{"compound": "trigonal Zr3Ge2C2", "space_group": "P-3m1", "method": "DFT-r2SCAN", "density of states at the Fermi level [per eV per atom]": 0.21}
{"compound": "monoclinic Sc5Zr2WN8", "space_group": "C2/m", "method": "DFT-r2SCAN", "density of states at the Fermi level [per eV per atom]": 0.25}